Calculated properties

Compound, Space group, Case, Functional, Result
B2 NiSi, Pm-3m, -, SCAN, electronic density of states near the Fermi level (within about 0.2 eV) 0.243 states/eV per atom; mean Fermi velocity ⟨v_F⟩ 7.283 10⁵ m/s
IrCuAl2, "P4/mmm, No. 123", at 2 GPa, LAK, atomic volume 13.3 Å³/atom